Simulation summary

1. Hf_Zn-H complex near the a-Al2O3/a-InGaZn4O7 interface, 2.3 Å into the a-InGaZn4O7 from interface 1: TASK (remark: one site in one model; a metastable level in HSE06; the glass itself may hold the carrier; the same calculation in HSE06 missed its lab check) (+3/+2) charge transition level above the VBM of amorphous InGaZn4O7 2.23 eV
2. substitutional nitrogen (N_O) near the interface in an amorphous HfO2-on-InGaZn4O7 stack, both layers amorphous, 0.5 Å into the a-InGaZn4O7 from interface 1: r²SCAN (remark: one site in one model; the glass itself may hold the carrier; the same calculation in HSE06 missed its lab check) (+1/-1) charge transition level above the VBM of amorphous InGaZn4O7 0.81 eV